DFT results

formula  space group  method  result
NbRh3Sn2  Imma  DFT-r2SCAN  interband ε2 (0.5 eV) 57; interband ε2 (0.75 eV) 57; interband ε2 (1 eV) 44; interband ε2 (1.25 eV) 31; interband ε2 (1.5 eV) 25; interband ε2 (2 eV) 24
Ra2LuPaO6  Fm-3m  r2SCAN with spin–orbit coupling  valence spin splitting 0.00 meV; valence spin splitting coefficient α 0.00 eV Å; conduction spin splitting 0.00 meV; conduction spin splitting coefficient α 0.00 eV Å
chalcophanite (ZnMn3O7·3H2O)  -  r2SCAN+U+rVV10  mean Bader charge (Zn) 1.45 e; mean Bader charge (Mn) 1.99 e; mean Bader charge (O) -1.12 e; mean Bader charge (H) 0.63 e
Y2Pt4AuSi3  P-4m2  DFT-r2SCAN  electrons per atom (filled shells, Si 3p) 2.9; band centre from the Fermi level (filled shells, Si 3p) -4.28 eV